DFT results

formula & space group & case & functional & remark & result & expt. \\
\hline
SrGa2B2O7 & Cmcm, No. 63 & N_O (site 4 of 4), 3.57% N doping & HSE & - & lattice constant a 11.78 angstrom; lattice parameter b 8.356 angstrom; c 5.756 angstrom; average distance from the dopant site to its nearest neighbor 1.464 angstrom; ΔV/V (per-atom volumes) 0.403 % & - \\
Ca3YAu4 & Im-3m, No. 229 & Na_Ca, sublattice concentration 1/12 & r²SCAN & - & lattice constant a 7.168 angstrom; ⟨d⟩ from the doped site to its 8 NNs 3.155 angstrom; ΔV/V (per-atom volumes) -0.517 % & - \\
EuFCl & P4/nmm, No. 129 & - & GGA-PBEsol & - & lattice constant a 4.020 angstrom; c 6.909 angstrom & a = 4.118 Å (PbFCl type) \\
eta-Mn3N2 & - & - & r²SCAN & - & lattice constant a 2.955 angstrom; c 12.07 angstrom & a = 2.974, c = 12.126 Å (tetragonal) \\
ZrS2I2 & P-1 & - & HSE06+D3 & - & lattice constant a 7.169 angstrom; lattice parameter b 7.186 angstrom; c 8.020 angstrom; ρ_calc 4.279 g/cm^3; mean nearest-neighbor separation 2.509 angstrom; average interlayer spacing 7.044 angstrom & - \\
Co3Ni & P63/mmc & - & GGA-PBEsol & - & lattice constant a 4.916 angstrom; c 3.969 angstrom & - \\
Cd3S2Te & P63mc, No. 186 & Ga_Cd (next to 1 S and 3 Te), sublattice concentration 1/18 & r²SCAN & - & lattice constant a 4.317 angstrom; c 21.15 angstrom; ⟨d⟩ from the doped site to its 4 NNs 2.546 angstrom; ΔV/V (per-atom volumes) -0.032 % & - \\
Hg2SeTe & R3m, No. 160 & - & r²SCAN & - & lattice constant a 4.514 angstrom; c 44.16 angstrom & - \\
Fr2SiCl6 & Fm-3m & I substituting for Cl, 1 in 24 & r²SCAN & - & lattice constant a 10.54 angstrom; average distance from the dopant site to its nearest neighbor 2.717 angstrom; ΔV/V (per-atom volumes) 2.103 % & - \\
orthorhombic CuGeO3 & Pmma, No. 51 & Mg_Cu, 12.5% Mg doping & r²SCAN+D3(BJ) & not the ground state & lattice constant a 8.264 angstrom; lattice parameter b 2.941 angstrom; c 4.804 angstrom; ⟨d⟩ from the doped site to its 4 NNs 1.968 angstrom; ΔV/V (per-atom volumes) -0.580 % & - \\
HgZn2S3 & P3m1 & - & HSE & - & lattice constant a 3.940 angstrom; c 9.751 angstrom; ρ_calc 5.417 g/cm^3; mean nearest-neighbor separation 2.378 angstrom; minimum distance between any two atoms 2.334 angstrom & - \\
BaLaAlS4 & P21/m, No. 11 & Sn_Al, sublattice concentration 1/4 & r²SCAN & - & lattice constant a 6.824 angstrom; lattice parameter b 6.774 angstrom; c 8.575 angstrom; ⟨d⟩ from the doped site to its 4 NNs 2.487 angstrom; ΔV/V (per-atom volumes) 2.550 % & - \\
PtPd12Bi3 & P4/mmm, No. 123 & - & r²SCAN & - & lattice constant a 4.050 angstrom; c 16.25 angstrom & - \\
Zr2TiSe6 & P-31m, No. 162 & - & HSE06+D3 & - & lattice constant a 6.405 angstrom; c 6.261 angstrom; ρ_calc 5.258 g/cm^3; mean nearest-neighbor separation 2.591 angstrom; average interlayer spacing 6.261 angstrom & - \\
kesterite Cu2ZnSnSe4 & - & Ge_Cu (site 1 of 2), sublattice concentration 1/8 & r²SCAN & - & lattice constant a 5.770 angstrom; c 11.51 angstrom; ⟨d⟩ from the doped site to its 4 NNs 2.698 angstrom; ΔV/V (per-atom volumes) 3.622 % & - \\
NbVFe2 & P4/mmm, No. 123 & Ta_V, sublattice concentration 1/8 & r²SCAN & doubtful & lattice constant a 2.982 angstrom; c 6.209 angstrom; ⟨d⟩ from the doped site to its 8 NNs 2.588 angstrom; ΔV/V (per-atom volumes) 0.972 % & - \\
SrAl2Ge2O8 & P-3, No. 147 & - & HSE & - & lattice constant a 5.316 angstrom; c 7.793 angstrom; ρ_calc 3.611 g/cm^3; mean nearest-neighbor separation 1.795 angstrom; minimum distance between any two atoms 1.697 angstrom & - \\
Zr2VFe3 & R-3m, No. 166 & - & r²SCAN & doubtful & lattice constant a 5.096 angstrom; c 12.30 angstrom & - \\
2H-WTe2 & - & Mn_W, sublattice concentration 1/8 & r²SCAN+rVV10 & - & lattice constant a 3.556 angstrom; c 14.18 angstrom; ⟨d⟩ from the doped site to its 6 NNs 2.729 angstrom; ΔV/V (per-atom volumes) 0.750 % & - \\
SrLa2P & Cm, No. 8 & - & r²SCAN & - & lattice constant a 7.232 angstrom; lattice parameter b 4.175 angstrom; c 10.94 angstrom & - \\
SrPdSb & I41md, No. 109 & - & r²SCAN & - & lattice constant a 4.537 angstrom; c 15.82 angstrom & - \\
Mg3Y4Ru2 & P2/m, No. 10 & - & r²SCAN & - & lattice constant a 7.376 angstrom; lattice parameter b 3.982 angstrom; c 8.166 angstrom & - \\
Ir4Cu & I4/m & Ag substituting for Ir, 3.12% Ag & r²SCAN & - & lattice constant a 6.015 angstrom; c 3.818 angstrom; ⟨d⟩ from the doped site to its 12 NNs 2.730 angstrom; ΔV/V (per-atom volumes) 0.429 % & - \\
Y5PtSe4 & I4/mmm, No. 139 & - & r²SCAN & - & lattice constant a 4.059 angstrom; c 29.41 angstrom; ρ_calc 6.550 g/cm^3; mean nearest-neighbor separation 2.857 angstrom; minimum distance between any two atoms 2.800 angstrom & - \\